## rutile IrO2(101) with a TiO2(101) [P42/mnm] overlayer
r²SCAN+rVV10 results
remark: an idealized interface; this method failed its lab check
inverse interface capacitance with frozen ions: 0.7 m²/F
added equivalent oxide thickness with frozen ions: 0.2 Å

## tetragonal WSi2(110) with a fluorite CaF2(111) overlayer
r²SCAN+rVV10 results
remark: an idealized interface; this method failed its lab check
inverse interface capacitance with frozen ions: 2.5 m²/F
added equivalent oxide thickness with frozen ions: 0.9 Å

## hexagonal Ti(10-10) with a cubic BaZrO3(100) overlayer
r²SCAN+rVV10 results
remark: an idealized interface; this method failed its lab check
inverse interface capacitance with frozen ions: -2.7 m²/F
added equivalent oxide thickness with frozen ions: -0.9 Å

## hexagonal Ti(0001) with a rhombohedral YOF(01-12) overlayer
r²SCAN+rVV10 results
remark: an idealized interface; this method failed its lab check
inverse interface capacitance with frozen ions: -3.0 m²/F
added equivalent oxide thickness with frozen ions: -1.0 Å

## Fm-3m ZrO2(111) on monolayer MoTe2
r²SCAN+rVV10 results
remark: an idealized interface; this method failed its lab check
inverse interface capacitance with frozen ions: 5.9 m²/F
added equivalent oxide thickness with frozen ions: 2.0 Å

## R-3c Al2O3(0001) on Fm-3m Pt(111), which rearranged
r²SCAN+rVV10 results
remark: an idealized interface; this method failed its lab check
inverse interface capacitance with frozen ions: -1.6 m²/F
added equivalent oxide thickness with frozen ions: -0.6 Å

## fcc Ni(110) with a perovskite LaLuO3(001) overlayer
r²SCAN+rVV10 results
remark: an idealized interface; this method failed its lab check
inverse interface capacitance with frozen ions: -0.9 m²/F
added equivalent oxide thickness with frozen ions: -0.3 Å

## fluorite-type NiSi2(110) with an orthorhombic CaZrO3(010) overlayer
r²SCAN+rVV10 results
remark: an idealized interface; this method failed its lab check
inverse interface capacitance with frozen ions: 0.1 m²/F
added equivalent oxide thickness with frozen ions: 0.1 Å

## cubic VN(100) with a monoclinic Al2O3(100) overlayer
r²SCAN+rVV10 results
remark: an idealized interface; this method failed its lab check
inverse interface capacitance with frozen ions: 1.5 m²/F
added equivalent oxide thickness with frozen ions: 0.5 Å

## P42/nmc HfO2(001), distorted by relaxation, on Fm-3m NbN(100)
r²SCAN+rVV10 results
remark: an idealized interface; this method failed its lab check
inverse interface capacitance with frozen ions: 1.1 m²/F
added equivalent oxide thickness with frozen ions: 0.4 Å

## Pnma CaZrO3(010) on Fm-3m Pd(100)
r²SCAN+rVV10 results
remark: an idealized interface; this method failed its lab check
inverse interface capacitance with frozen ions: -1.9 m²/F
added equivalent oxide thickness with frozen ions: -0.7 Å

## fcc Ni(110) with a X1-La2SiO5(100) overlayer
r²SCAN+rVV10 results
remark: an idealized interface; this method failed its lab check
inverse interface capacitance with frozen ions: -0.4 m²/F
added equivalent oxide thickness with frozen ions: -0.1 Å

## bcc W(110) with a cubic La2O3(110) overlayer
r²SCAN+rVV10 results
remark: carriers leaked into the film; an idealized interface; this method failed its lab check
inverse interface capacitance with frozen ions: -2.9 m²/F
added equivalent oxide thickness with frozen ions: -1.0 Å

## P3221 SiO2(10-10) on Im-3m Mo(110)
r²SCAN+rVV10 results
remark: an idealized interface; this method failed its lab check
inverse interface capacitance with frozen ions: -2.6 m²/F
added equivalent oxide thickness with frozen ions: -0.9 Å

## P21/c ZrO2(110) on Fm-3m Ir(100)
r²SCAN+rVV10 results
remark: an idealized interface; this method failed its lab check
inverse interface capacitance with frozen ions: -0.8 m²/F
added equivalent oxide thickness with frozen ions: -0.3 Å

## fcc Ag(111) with an orthorhombic Si2CN4(100) overlayer
r²SCAN+rVV10 results
remark: an idealized interface; this method failed its lab check
inverse interface capacitance with frozen ions: -2.3 m²/F
added equivalent oxide thickness with frozen ions: -0.8 Å